## Na2TaNbO6 in C2
DFT-PBE results
E$_f$: -2.52 eV per atom

## ZrSnTe$_4$ in P2/m, monoclinic, ultrathin sheet, 1-layer
PBE+D3(BJ) results
E$_f$: -0.33 eV per atom